Simulation summary

* clean W(110), N atom (in C2H6N; bonded to 2 C, and to 2 W of the surface) of the adsorbed product of the step Ta(NMe2)5 → Ta(NMe2)4* + NMe2*, adsorbate coverage of 0.88 per nm²: r2SCAN+rVV10 (remark: the product may have lower forms) bond distance R(N–C) 1.46 Å, smallest r(N–W) to a substrate atom 2.20 Å, distance from N to the farthest surface W atom bonded to it 2.24 Å, height above the topmost non-hydrogen atom of the adsorbate-free surface 1.8 Å
* O-vacancy defect near the interface between HfSiO4 and Si(001), 0.8 Å past interface 1, in the a-HfSiO4 film covering the top (001) face of Si, site's bonded neighbours: 2 Si: r2SCAN (remark: one site in one model; one charge is only metastable; a nearby site is lower; a lower state of another sort isn't counted; the same calculation in HSE06 missed its lab check) +1/0 CTL with respect to the VBM of Si -0.92 eV
* Zn_i at the a-SiO2/a-InGaZnO4 interface (model no. 2), z = 0.7 Å into a-SiO2 (z = 0 at interface 1), nearest bonded atoms 4 O at q = +2 and 4 O at q = 0: HSE06 (remark: one site in one model; a metastable level; includes a wider rearrangement of the stack; not converged with the cell's size; this method missed its lab check; includes rebonding) Franck–Condon (vertical) transition level from charge 0 to +1, above Ev of a-InGaZnO4 0.67 eV, E(q = +1, geometry of q = 0) − E(q = +1, relaxed geometry) 1.30 eV, mass-weighted displacement ΔQ between charge states +1 and 0 14.9 amu^½ Å
* crystalline InGaZnO4 (R3m) at a substitutional V doping level of 1.4×10²¹/cm³ (In-site fraction 11.1%), crystal with separate Ga and Zn layers, neutral dopants in a periodic supercell, undoped r2SCAN lattice parameters, Cs site symmetry, without SOC: TASK on r2SCAN geometries (remark: not checked against measurements; another form is close in energy, and other methods may prefer it; the relaxation didn't fully converge; other states lie between the host-like edges) calculated HOMO–LUMO gap of the doped supercell over the sampled k-points 0.903 eV
* interstitial hydrogen near the interface between amorphous HfO2 and monolayer WS2, site 0.4 Å deep in the WS2 monolayer from interface 2, bound to 1 O (charge +1) or to 1 Hf (charge -1): HSE06+D3(BJ) (remark: one site in one model; this method missed its lab check) U_eff = E(q+1) + E(q−1) − 2E(q) at q = 0 -2.83 eV
* quartz (O2Si) (space group P3_221), Mg–Sn complex (MgSi–SnSi), charge -1, spin 1/2, about C1 symmetry, nucleus: Si with 4 O at 1.60 to 1.62 Å, 4.62 Å from the atom with the most spin: r2SCAN on HSE06 geometries (remark: HSE06, which gave the structure, may spread the hole too far) Voronoi spin population of the atom 0.000 electrons
* SiBr2N(CH3)2(ads) → N(CH3)2(ads) + SiBr2(ads) on C54-TiSi2(131), Si/Ti-terminated, Miller indices referred to axes a < b < c: RPBE//rev-vdW-DF2 (remark: a bond is so stretched that an adsorbate may be little more than its pieces; only an estimate, as no saddle converged; a reactant or product has no intact minimum; further bonds break past the saddle) intrinsic activation energy of the surface step, from the adsorbed reactant 0.75 eV
* Hf (space group P63/mmc), Sb migration by the vacancy mechanism, on Hf's site, paired with a vacancy of Hf: optB86b-vdW on r2SCAN geometries (remark: not checked against measurements) activation energy for migration within the (001) plane 0.92 eV, upper-bound activation energy for migration in three dimensions 1.12 eV, E_saddle,max (solute hops) − E_min (solute–vacancy pair) 0.88 eV, solute–vacancy binding energy (positive = attractive) 0.25 eV
* SiFI2–NiSi(010) adsorption system (nickel/silicon surface termination, Miller indices in the b < a < c setting): rev-vdW-DF2 (remark: this method missed its lab check) formation energy w.r.t. HF(g) + SiH4(g) + HI(g) + H2(g) -4.05 eV
* gas-phase formation of IrF4I2 and HF from IrF5I and HI by protonolysis: ωB97X-D3(BJ) transition-state entropy at 298 K and 1 bar (relative to the separated reactants, quartet path, step 2 of 2) -126.6 J/(mol K), zero-point contribution to the transition-state enthalpy (relative to the separated reactants, quartet path, step 2 of 2) 11.4 kJ/mol
* F2 adsorbed on bare Al(111), coverage 0.91 per nm², reacted: split into 2 × F (on Al), 1 F-F bond opened: RPBE shortest bond length between an F atom of the adsorbate and an Al atom of the surface 1.71 Å
* aqueous cleavage of the Zn-O bond of Zn(OH)(H2O)2-OZn(OH)(H2O)2 (a cluster model of an oxide of In, Ga, Zn or Sn, such as IGZO or ITO) by HF2⁻ with NH4⁺, with 3 extra waters treated explicitly, 1 mol L⁻¹ preassembled etchant, metal first coordinates the incoming group: ωB97M-V/SMD//B3LYP-D4 (remark: this method missed its lab check; includes the metal's uptake of water; the metal may hold too few waters; forms with a further bridge, which can be much lower, were left out) electronic energy of the reactant complex relative to the isolated reactants -121.4 kJ/mol, electronic energy of the first saddle point (Zn–F bond formation) measured from the separated reactants -111.0 kJ/mol, electronic energy of the second transition state (Zn–O bond breaking) with respect to the isolated reactants -91.2 kJ/mol, electronic energy of the post-reaction complex with respect to the separated reactants -111.0 kJ/mol